Crystal & Case & Method & Result \\
\hline
polar orthorhombic (Pca21) Hf0.5Zr0.5O2 with Mg on 3.12% of the cation sites and compensating vacancies on 1.56% of the O sites & clamped to the polar phase's (001) plane at +3% biaxial strain, in its own lowest orientation, one quasi-random Zr16Hf15MgO63 cell & r2SCAN+rVV10 & average Bader charge of Mg 1.77 e; average Bader charge of Hf 2.73 e; average Bader charge of Zr 2.69 e; average Bader charge of O -1.36 e \\
HfO2:Mg (Pca2₁, 6.25% cation-site substitution, 3.12% of O sites vacant for charge balance) & epitaxial constraint: polar phase (001), biaxial strain -2%, orientation of lowest energy for this phase, 1 SQS, Hf30Mg2O62 & r2SCAN+rVV10 & average Bader charge of Mg 1.76 e; average Bader charge of Hf 2.72 e; average Bader charge of O -1.37 e \\
Hf0.75Zr0.25O2:Mg (Pca2₁, 3.12% cation-site substitution, 1.56% of O sites vacant for charge balance) & stress-free, Hf23Zr8MgO63 SQS supercell, one configuration & r2SCAN+rVV10 & average Bader charge of Mg 1.77 e; average Bader charge of Hf 2.73 e; average Bader charge of Zr 2.69 e; average Bader charge of O -1.36 e \\